transition-state theory on optB88-vdW//r²SCAN+rVV10 predicts that the reaction O-H* + SiH3(nBu) → O-SiH2(nBu)* + H2 (SiH3(nBu) = butylsilane) on amorphous HfO2 with 6.7×10¹⁴ OH/cm² (at a gas pressure of 10 Pa, in a 1.19 nm² simulation cell) (remark: r2SCAN+rVV10 missed its lab check on sticking probabilities; a lower path may exist; one patch of a glass that a learned potential made) has a log10(r_net / s⁻¹) per site at 150 °C, competing reactions neglected of -6.9, a log10(r_net / s⁻¹) per site at 250 °C, competing reactions neglected of -6.0, a log10(r_net / s⁻¹) per site at 350 °C, competing reactions neglected of -5.4 and a log10(r_net / s⁻¹) per site at 450 °C, competing reactions neglected of -4.9.